Simulation summary

Task: estimate the r2SCAN with HSE06's shift result for amorphous Nb58Si35Ti7 oxide (remark: a learned potential made the glass).
Answer: calculated Tauc gap 4.38 eV and refractive index at 633 nm 1.896

Task: estimate the r2SCAN with HSE06's shift result for amorphous In75Ge25 oxide (remark: a learned potential made the glass).
Answer: refractive index at 633 nm 2.040

Task: estimate the r2SCAN+rVV10 result for amorphous silicon lanthanum aluminum oxynitride (Si₀.₄₇La₀.₂₈Al₀.₂₅O₀.₉₆N₀.₅₁₇) (remark: a learned potential made the glass).
Answer: density 4.117 g/cm³, Young's modulus 117 GPa, mean coordination of the cations 4.86, mean bond length 2.068 Å and formation energy -2.57 eV/atom

Q: What does r2SCAN with HSE06's shift give for a-Se₀.₃₉Te₀.₃₅Ge₀.₂Sn₀.₀₆ (remark: a learned potential made the glass)?
A: The refractive index at 1550 nm is 3.421.

Task: estimate the r2SCAN with HSE06's shift result for amorphous Si40Se60 (remark: a learned potential made the glass; this method failed a lab check: Tauc gap, between like materials).
Answer: calculated Tauc gap 2.37 eV

Task: estimate the DFT-r2SCAN result for amorphous Nb₀.₅W₀.₃₄Mo₀.₁₆ alloy (remark: a learned potential made the glass).
Answer: density 11.84 g/cm³, mean coordination 12.9, mean bond length 2.954 Å and formation energy 0.266 eV/atom

Task: estimate the r2SCAN with HSE06's shift result for amorphous Ga28Si20Ge8Se44 (remark: a learned potential made the glass; this method failed a lab check: Tauc gap, between like materials).
Answer: calculated Tauc gap 1.42 eV

Q: What does DFT-r2SCAN give for a-Zn₀.₅Si₀.₃Ge₀.₂O₁.₅ (remark: a learned potential made the glass)?
A: The static dielectric constant is 8.98.

Q: What does r2SCAN+rVV10 give for amorphous Bi57Nb25Ge13Al5 oxide (remark: a learned potential made the glass)?
A: The density is 7.020 g/cm³, the Young's modulus is 59.2 GPa, the mean coordination of the cations is 5.48, the mean bond length is 2.159 Å and the formation energy is -1.98 eV/atom.

Q: What does r2SCAN with HSE06's shift give for amorphous Ge24Se39Te37 (remark: a learned potential made the glass)?
A: The refractive index at 1550 nm is 3.130.

Task: estimate the DFT-HSE06 result for amorphous Si42Sr29Y29 oxynitride with 32% N (remark: a learned potential made the glass).
Answer: calculated gap with tail states 3.89 eV

Task: estimate the r2SCAN with HSE06's shift result for a-In₀.₇₉Hf₀.₂₁Ox (remark: a learned potential made the glass).
Answer: refractive index at 633 nm 2.089

Task: estimate the r2SCAN with HSE06's shift result for a-Se₀.₉₅Sb₀.₀₅ (remark: a learned potential made the glass).
Answer: refractive index at 1550 nm 2.723

Q: What does r2SCAN with HSE06's shift give for a-Al₀.₅Y₀.₂₆Si₀.₂₄O₁.₆₂ (remark: a learned potential made the glass)?
A: The calculated Tauc gap is 6.11 eV and the refractive index at 633 nm is 1.723.

Task: estimate the r2SCAN with HSE06's shift result for a-Y₀.₉Hf₀.₁Ox (remark: a learned potential made the glass).
Answer: calculated Tauc gap 5.34 eV and refractive index at 633 nm 1.996

Q: What does r2SCAN with HSE06's shift give for a-SiBNH (atomic ratio Si:B:N:H = 23:29:25:23, 1.845 g/cc) (remark: a learned potential made the glass; this method failed a lab check: refractive index)?
A: The refractive index at 633 nm is 2.542.

Task: estimate the DFT-r2SCAN result for a-Sb₀.₄Se₀.₃₅Te₀.₂₅ (remark: a learned potential made the glass).
Answer: static dielectric constant 41.4

Task: estimate the r2SCAN+rVV10 result for amorphous zirconium hafnium lutetium oxynitride (Zr₀.₆₃Hf₀.₂₅Lu₀.₁₂O₁.₅₃₄N₀.₂₇₁) (remark: a learned potential made the glass).
Answer: density 7.016 g/cm³, Young's modulus 144 GPa, mean coordination of the cations 6.32, mean bond length 2.151 Å and formation energy -3.37 eV/atom

Q: What does r2SCAN with HSE06's shift give for a-Hf₀.₅₂Y₀.₂₁Zr₀.₁₆Si₀.₁₁O₁.₉ (remark: a learned potential made the glass)?
A: The calculated Tauc gap is 5.53 eV and the refractive index at 633 nm is 2.029.

Q: What does r2SCAN+rVV10 give for amorphous In48Ga38Sn14 oxide (remark: a learned potential made the glass)?
A: The density is 6.340 g/cm³, the Young's modulus is 111 GPa, the mean coordination of the cations is 5.30, the mean bond length is 2.057 Å and the formation energy is -1.86 eV/atom.

Q: What does DFT-r2SCAN give for amorphous W₀.₆₆Al₀.₂₉P₀.₀₅ alloy (remark: a learned potential made the glass)?
A: The density is 13.78 g/cm³, the mean coordination is 12.3, the mean bond length is 2.812 Å and the formation energy is 0.173 eV/atom.

Q: What does r2SCAN with HSE06's shift give for a-Si₀.₃₇B₀.₂₄Al₀.₂₂La₀.₁₇O₁.₆₉ (remark: a learned potential made the glass)?
A: The refractive index at 633 nm is 1.638.

Task: estimate the r2SCAN+rVV10 result for amorphous Si62B21Zr17 oxide (remark: a learned potential made the glass).
Answer: density 2.636 g/cm³, Young's modulus 59.9 GPa, mean coordination of the cations 4.09, mean bond length 1.687 Å and formation energy -2.99 eV/atom

Task: estimate the DFT-r2SCAN result for a-Al₀.₅₉Sr₀.₄₁O₁.₃ (remark: a learned potential made the glass).
Answer: static dielectric constant 10.3